Simulation summary

## Mo2S2TeSe (P3m1), 2 + 2 superlattice
PBE+D3(BJ) results
calculated band gap E_g: 0.20 eV